Within PET-OMat-S (machine-learned potential), CdPbSeTe (R3m) is found to have a bulk modulus of 45 GPa.

NbTaZr2N4 (Pmm2) was studied in LAK (remark: doubtful: it includes the strain energy of another functional's geometry), where its energy of formation equals -1.4 eV/atom.

A 2D form of orthorhombic SiP (Cmc21) (layer count 2) was studied in MS2, where its ionization energy equals 5.7 eV.

Within DFT (LDA), a germanium-for-antimony substitution in Al2Ga2SbAs3 (P-4m2) (1 out of 4) (remark: doubtful) is found to have a net spin moment of the cell of 0.273 μB and a largest spin moment on one atom of 0.114 μB.

Within HSE06@PBE, a neutral S-on-Se antisite (site 2 of 2) in In2SeS (P3m1) (32-atom cell) is found to have a theoretical widest gap near the Fermi level of 1.165 eV and a theoretical gap between filled and empty levels of 1.165 eV.

The (110) surface of LaPtGe (I41md) (6.1 Å film) was studied in DFT-PBEsol, where its density of states within about 0.2 eV of the Fermi level equals 0.708 states/eV per atom.

Within PET-MAD-S 1.6 (machine-learned potential), GaAl2In3As3Sb3 (Cm) is found to have a shear modulus (Hill average) of 25.94 GPa, a Young's modulus (Hill average) of 66.64 GPa, a Poisson's ratio (Hill average) of 0.284 and a Vickers hardness (empirical estimate) of 3.917 GPa.

Within DFT-PBEsol, AlScYN3 (P3m1) is found to have a volume of 11 Å³/atom.

Within PBE+D3(BJ), neutral nitrogen in an interstitial position in hcp Al (36-atom supercell) is found to have a density of states within about 0.4 eV of the Fermi level of 0.386 states/eV per atom.

Mo3W (010) (Cmmm) (t_film = 6.7 Å) was studied in WC, where its work function equals 4.5 eV.

In the lab, As (R-3m) shows a work function of 3.75 eV (flagged relatively uncertain, photoemission). A 2D form of rhombohedral As (layer count 3) was studied in DFT (LDA) (remark: doubtful), where its work function equals 4.4 eV.

A 2D form of AlInSe2Te (Cm) (layer count 2) was studied in DFT (LDA), where its density of states within about 0.2 eV of the Fermi level equals 0.143 states/eV per atom.